Simulation summary

Within r²SCAN, C on O's site in alpha-quartz SiO2 (P3221) (net spin 1 μB at charge -1 and 0 μB at charge -2) (remark: such energies were too low in their lab check) is found to have a vertical excitation energy from the defect level to the CBM, initial charge state -2 of 3.37 eV and a vertical photoluminescence energy for hole capture at charge -2 of 3.24 eV.
Within r²SCAN, a Ga atom (bonded to 4 O; 3.44 Å from the defect) at interstitial H (charge +1; as a hydroxyl; nearest metals Zn at 2.4 Å, Zn at 2.4 Å, Ga at 2.7 Å, In at 2.9 Å and Zn at 3.4 Å) in low-density amorphous structure of InGaZnO₄ at 4.75 grams per cubic centimetre (remark: not checked against measurements; a learned potential made the glass; without the cell's charged background, about 0.2 eV higher per unit of positive charge; with the core hole its sign may differ) is found to have a Ga 1s binding energy shift without final-state effects, relative to the Ga average in the defect-free film of 0.00 eV and an initial-state contribution to the Ga 1s binding energy shift, referenced to the same atom with no defect present of 0.12 eV.
The B interstitial (Bᵢ) in trigonal Te (P3₁21) was studied in r2SCAN+rVV10 with HSE06 band edges (remark: an unsure finite-size correction; a lower state may be missing; a charge may not be stable; such peaks were too low in GaN; this method missed its lab check on levels), where its PL peak position for radiative hole capture by the 0 charge state equals 0.25 eV.
Within r2SCAN + T-matrix and Boltzmann transport, Ga incorporated on the Al sublattice (GaAl) in cubic AlSb (neutral defects at 1e20 cm⁻³) (remark: this method missed its lab check) is found to have an average defect scattering rate of 0.5 THz phonons from mass contrast alone of 0.0087 ns⁻¹, an average defect scattering rate of 1 THz phonons from mass contrast alone of 0.20 ns⁻¹, an average defect scattering rate of 1.5 THz phonons from mass contrast alone of 2.9 ns⁻¹, an average defect scattering rate of 2 THz phonons from mass contrast alone of 11 ns⁻¹ and an average defect scattering rate of 3 THz phonons from mass contrast alone of 6.4 ns⁻¹.
the reaction MoH(NH3)Cp2* → MoHCp2* + NH3* on Mo/N-terminated β-Mo2N(001) was studied in harmonic transition-state theory on optB88-vdW//rev-vdW-DF2 (remark: the same calculation in rev-vdW-DF2 missed its lab check on barriers; the program warned about an electronic state), where its log10 kb (s⁻¹ per site, unit coverages) at 300 °C equals 2.8.
Within harmonic transition-state theory on optB88-vdW//rev-vdW-DF2, the reaction W(CH3C(CH2)(CH3)N)((CH3)3CN)(N(CH3)2)2* → W((CH3)3CN)(N(CH3)2)2* + CH3C(CH2)(CH3)N* on Si-terminated tetragonal WSi2(112) (remark: the same calculation in rev-vdW-DF2 missed its lab check on barriers) is found to have a log10 of the forward rate coefficient in s⁻¹ at 200 °C of -3.9, a log10 of the forward rate coefficient in s⁻¹ at 300 °C of -1.1, a log10 of the forward rate coefficient in s⁻¹ at 400 °C of 0.8 and a log10 kb (s⁻¹ per site, unit coverages) at 300 °C of -10.0.
Within ωB97M(2)//PBE0-D3(BJ), the gas-phase reaction Mg(NHtBu)2 → Mg(NHtBu) + NHtBu (remark: not checked against measurements) is found to have a BDE_298 of 320.0 kJ mol⁻¹.
Within rev-vdW-DF2, the reaction of gaseous PtF₆ with 5/2 SiH₃N(CH₃)₂(g) to give solid PtSi, 3/2 SiF₄(g), 5/2 HN(CH₃)₂(g) and 5/2 H₂(g) (remark: this method missed its lab check, putting depositions too far uphill) is found to have a reaction energy from total electronic energies of -17.13 eV, a Gibbs reaction energy at 200 °C, all gases at 1 bar each of -18.55 eV, a Gibbs reaction energy at 300 °C, all gases at 1 bar each of -18.86 eV and a Gibbs reaction energy at 400 °C, all gases at 1 bar each of -19.17 eV.
Within PBEsol (partly with r2SCAN force constants) + T-matrix and Boltzmann transport, As incorporated on the N sublattice (AsN) in beta-N₄Si₃ (defect conc. 1E20/cm3, N site (Wyckoff 6h), net charge +2, interstitial-like As next to the vacated site, excl. carrier scattering of phonons) (remark: the same calculation in r2SCAN missed its lab check on dopants that give free carriers; the defect's scattering is probably a little low; this method makes the pure crystal's conductivity far too high) is found to have a phonon thermal conductivity normal to the c-axis at 300 K of 39.2 W/(m K) and a lattice contribution to the thermal conductivity in the c direction at 300 K of 64.7 W/(m K).
Within B2GP-PLYP-D3(BJ)//ωB97X-D3(BJ), the gas-phase dissociative electron attachment e⁻ + NbF2Cl → NbFCl + F⁻ (remark: not checked against measurements) is found to have a thermodynamic threshold (T = 0 K) of 2.51 eV.
Sn on Zr's site in monoclinic ZrO2 (P21/c) was studied in HSE (remark: this charge state isn't settled), where its Sn–O nearest-neighbour bond length for charge +2 equals 2.02 angstrom, its displacement of Sn from the lattice site in charge state +2 equals 0.24 angstrom, its Sn–O nearest-neighbour bond length for charge 0 equals 2.04 angstrom, its displacement of Sn from the lattice site in charge state 0 equals 0.06 angstrom, its Sn–O nearest-neighbour bond length for charge -2 equals 2.15 angstrom and its displacement of Sn from the lattice site in charge state -2 equals 0.13 angstrom.
the reaction Ir(cod)(Cp)* → Ir(Cp)* + cod* on Ir(111) (cod: 1,5-cyclooctadiene) was studied in harmonic transition-state theory on r2SCAN+rVV10//rev-vdW-DF2 (remark: the same calculation in rev-vdW-DF2 missed its lab check on barriers; DFT didn't follow the whole path), where its log10 of the forward rate coefficient in s⁻¹ at 200 °C equals -4.0, its log10 of the forward rate coefficient in s⁻¹ at 300 °C equals -0.9, its log10 of the forward rate coefficient in s⁻¹ at 400 °C equals 1.3, its log10 kb (s⁻¹ per site, unit coverages) at 300 °C equals -22.3 and its log10 of the reaction probability per incident gas molecule at 300 °C equals -5.1.
Within r2SCAN on PBEsol geometries, random substitution of silicon by boron in CoSi₂ (cobalt silicide) (Fm3̄m) (concentration 9% on the silicon sublattice, 5.8 per 100 sites overall) (remark: many defects may have changed form on relaxing) is found to have a density of states at the Fermi level of 0.30 states/(eV atom).
Within PBE0-D3(BJ) on r2SCAN+rVV10 geometries, the reaction Hf-O + HF → Hf-F + H-O of one molecule with one Hf-O bond in non-crystalline Hf₂Si₂O₅N₂ (for cleavage of one typical 2.23 Å bond between the attacked Hf center with 3 O and 2 N ligands and a leaving O shared by 1 Si and 2 Hf at 117 and 129 degrees to that bond) (remark: a learned potential made the glass) is found to have a calculated Γ-point band gap of the cell before the molecule is introduced of 4.85 eV.
Within r2SCAN+rVV10, a (111) SrTiO₃/CaZrO₃ perovskite SL (3 and 1 cation planes in turn, stress-free, space group R3) (remark: not checked against measurements) is found to have an avg. bond distance for Zr of 2.071 angstrom, a minimum Zr bond distance d_min of 2.043 angstrom, an effective coordination number (ECoN) of Zr of 6, a largest Zr displacement magnitude u_max from ideal positions of 0.10 angstrom and a largest O displacement magnitude u_max from ideal positions of 0.43 angstrom.
The reaction H* + H* → H2(g) (recombinative desorption) at neighbouring atoms of two dimers in one row (Ge-H and Ge-H) on H-covered Ge(001)-2×1, with one B atom as the first atom's partner in its dimer (B site unoccupied by H, 2.56 nm² periodic cell) was studied in HSE06-D3(BJ)//r2SCAN+rVV10 with a ωB97M-V cluster correction (remark: r2SCAN+rVV10 missed its lab check on barriers), where its activation barrier equals 2.20 eV and its reverse reaction barrier relative to the adsorbed product state equals 0.47 eV.
An In atom (bonded to 6 O; 2.59 Å from the defect) at interstitial H (charge -1; as a hydroxyl; nearest metals In at 2.6 Å, Ga at 2.6 Å, In at 2.8 Å, In at 2.8 Å and In at 3.1 Å) in amorphous In-Ga mixed oxide with a molar In-to-Ga ratio of 3:1 was studied in LAK on r2SCAN geometries (remark: such values missed their lab check, which had only other elements; a learned potential made the glass; it may ionize in a larger cell; metals trap two of the electrons, and in HSE06 such forms are almost never as stable as charge +1; includes a lasting rearrangement of the glass), where its ¹¹⁵In NQCC (C_Q) equals -215 MHz.
the gas-phase reaction SiBr4 + HF → SiFBr3 + HBr was studied in PBE0-D3(BJ) (remark: not checked against measurements; the barrier from the reactants' complex may be much higher), where its ΔH‡ (298 K), one step, relative to separated reactants equals 120.4 kJ mol⁻¹ and its entropy of activation at 298 K and 1 bar (elementary step, from separated reactants) equals -122 J/(mol K).
Within r²SCAN, a Zn atom (neighbours O at 1.96, 1.98, 2.11 and 2.15 Å; nearest metal Ga at 3.11 Å; 2.25 Å from the defect) at an O vacancy (charge +1; the missing O was bonded to 1 In, 1 Ga and 1 Zn; nearest metals In at 1.9 Å, Zn at 2.3 Å, Ga at 2.6 Å, In at 3.0 Å and In at 3.2 Å) in amorphous In-Ga-Zn-O (In:Ga:Zn = 2:3:1) (remark: a learned potential made the glass; this form is never the stable one in HSE06) is found to have an integrated s spin density within the atom's PAW sphere of 0.002 electrons, a p-electron spin moment of the atom within its PAW sphere of 0.002 electrons and a d-projected spin population within the atomic PAW sphere of 0.004 electrons.
the gas-phase reaction CoCp(C2H4)2 → CoCp(C2H4) + C2H4 was studied in PBE0-D3(BJ), where its Co-C bond distance to the departing ligand in the reactant complex equals 2.006 angstrom, its sum of Wiberg-Mayer bond orders to the leaving ligand equals 1.01, its Σq_Bader over the atoms of the leaving ligand, reactant state equals -0.20 e and its De (frozen fragment geometries) equals 142 kJ mol⁻¹.
Within PBEsol + Boltzmann transport with a constant mean free path, Sr2Pd (Pnma) (r2SCAN structure, axes b < a < c) (remark: the same calculation in r2SCAN missed its lab check) is found to have a low-field ordinary Hall constant at 295 K for a field applied along the a direction (positive if hole-like) of -6.62 ×10⁻¹⁰ m³/C, an ordinary Hall effect (OHE) coefficient in a weak b-axis magnetic field at 295 K (negative for electrons) of -7.87 ×10⁻¹⁰ m³/C, an initial slope dρ_H/dB of the ordinary Hall resistivity at 295 K for B ∥ c (negative if electron-like) of -23.6 ×10⁻¹⁰ m³/C and an orientation-averaged normal Hall coefficient at 295 K (low field, negative for n-type conduction) of -12.7 ×10⁻¹⁰ m³/C.
Ti(N(CH₃)₂)* → Ti* + N(CH₃)₂* on the Al-terminated Al₃Ti(110) surface was studied in optB88-vdW//rev-vdW-DF2 (remark: this method puts whole depositions too far uphill; the program warned about an electronic state), where its reaction energy for separately adsorbed reactants and products equals 0.40 eV.
A Zn atom (bonded to 4 O; 3.69 Å from the defect) at interstitial H (charge +1; as a hydroxyl; nearest metals Zn at 2.6 Å, Ga at 2.7 Å, Zn at 2.8 Å, Zn at 2.8 Å and In at 2.9 Å) in amorphous In-Ga-Zn-O (In:Ga:Zn = 5:1:6) was studied in HSE06 on r2SCAN geometries (remark: such values missed their lab check; a learned potential made the glass), where its C_Q(⁶⁷Zn) equals 35.2 MHz.
Tetrakis(dimethylamido)hafnium adsorbed on a full inhibitor layer of (dimethylamino)trimethylsilane (bound by SiMe3(NMe2) → SiC5H14N* + ½ H2; 2.0 per nm²), less one molecule per cell, on bare Mo(110) (1.54 nm² cell) was studied in transition-state theory on r2SCAN+rVV10 (remark: not checked against measurements; with estimated vibrations), where its Arrhenius desorption activation energy of the intact molecule at 250 °C equals 2.58 eV, its log10 A (s⁻¹), molecular desorption, 250 °C equals 23.1, its common logarithm of k_des in s⁻¹ for the molecularly adsorbed species leaving intact at 150 °C equals -7.7, its common logarithm of k_des in s⁻¹ for the molecularly adsorbed species leaving intact at 250 °C equals -1.8 and its common logarithm of k_des in s⁻¹ for the molecularly adsorbed species leaving intact at 350 °C equals 2.2.
An O atom (bonded to 2 In and 2 Zn; 2.61 Å from the defect) at interstitial H (charge -1; as H on metal; nearest metals Zn at 1.7 Å, In at 2.0 Å, Ga at 2.9 Å, Zn at 2.9 Å and Zn at 3.2 Å) in amorphous In-Ga-Zn-O (In:Ga:Zn = 3:1:2) was studied in r²SCAN (remark: not checked against measurements; a learned potential made the glass; usually not the lowest form at this charge; without the cell's charged background, about 0.2 eV higher per unit of positive charge; with the core hole its sign may differ), where its O 1s binding energy shift without final-state effects, relative to the O average in the defect-free film equals -0.02 eV and its initial-state contribution to the O 1s binding energy shift, referenced to the same atom with no defect present equals -0.09 eV.
the gas-phase reaction Si(CH3)3(OCH3) + Si(NH2)(OSiH3)3 → Si(CH3)3(NH2) + Si(OCH3)(OSiH3)3 (second reactant: a molecular model of an amino group on oxide; surface modeled: silicon oxynitride) was studied in ωB97X-D3(BJ), where its length of the reacting Si–O bond in the first reactant equals 1.66 angstrom, its BO_Mayer(Si–O) of the reacting bond in reactant 1 equals 1.12, its Si partial charge in the first reactant (Hirshfeld scheme) equals 0.43 e, its reacting Si-N bond distance in reactant 2 equals 1.70 angstrom, its Si–N Mayer bond order in the second reactant (reacting bond) equals 1.31 and its Hirshfeld stockholder charge on the Si atom where the second reactant reacts equals 0.58 e.
An unsupported (100) film with a thickness of 1.1 nm, made of CoSi (cobalt silicide) (P2₁3) (20 atomic planes, top and bottom Co/Si-terminated and truncated 0.87 Å above the next Co/Si plane, ordered O adatoms on the top face at a coverage of 5.2 nm⁻², 300 K, in-plane transport along the better-conducting <100> axis) was studied in PBEsol on rescaled r2SCAN geometries (remark: not checked against measurements; for the clean film: functionals differ widely on its moments), where its ballistic conductance normalized to the clean-film value in the same crystallographic direction equals 0.727.
The O recoil in MgO (magnesium oxide) (Fm3̄m) (PKA bonded to 6 Mg, 184-atom supercell, T = 0 K, recoil about 3° off [100] and 3° from the direction to a bonded neighbor, impact parameter 0.1 Å with the Mg atom 2.1 Å ahead, single trajectory at a PKA energy of 106 eV) was studied in r2SCAN molecular dynamics, where its PKA kinetic energy at t = 27.57 fs equals 9.28 eV, its PKA kinetic energy at t = 42.14 fs equals 2.86 eV, its PKA kinetic energy at t = 62.02 fs equals 2.08 eV, its PKA kinetic energy at t = 93.27 fs equals 0.20 eV, its PKA kinetic energy at t = 138.42 fs equals 0.15 eV and its PKA kinetic energy at t = 209.94 fs equals 0.99 eV.
wurtzite AlN with B on 4.17% of the cation sites and La on 4.17% of the cation sites (stress-free, one quasi-random Al44B2La2N48 cell, single domain) was studied in LDA (remark: not checked against measurements), where its elastic stiffness constant C11 equals 359 GPa, its elastic stiffness constant C12 equals 144 GPa, its elastic stiffness constant C13 equals 117 GPa, its elastic stiffness constant C33 equals 354 GPa and its elastic stiffness constant C44 equals 102 GPa.
Within GGA-PBEsol, Cu (Fm3̄m) (under (111)[112̄] shear, all other stress components relaxed) (remark: not checked against measurements) is found to have an engineering shear strain at peak shear stress of 14 %.
an adatom of H on free-standing monolayer WSe2 (2H) under 4% biaxial tension was studied in rev-vdW-DF2 (remark: depends on the cell's size; the same atoms are lower as another defect; not checked against measurements), where its binding energy of the free neutral atom to the sheet (positive if bound) equals 0.80 eV.
Within scalar-relativistic CCSD(T), an isolated neutral Sc–As atom pair (ΔE = E_pair − ΣE_atom, lowest electronic state identified) (remark: not checked against measurements) is found to have a pair interaction energy at an interatomic distance of 0.25 Å of 7595.9 eV, a pair interaction energy at an interatomic distance of 0.3 Å of 4933.0 eV, a pair interaction energy at an interatomic distance of 0.35 Å of 3392.4 eV, a pair interaction energy at an interatomic distance of 0.4 Å of 2434.0 eV, a pair interaction energy at an interatomic distance of 0.45 Å of 1725.2 eV and a pair interaction energy at an interatomic distance of 0.5 Å of 1231.6 eV.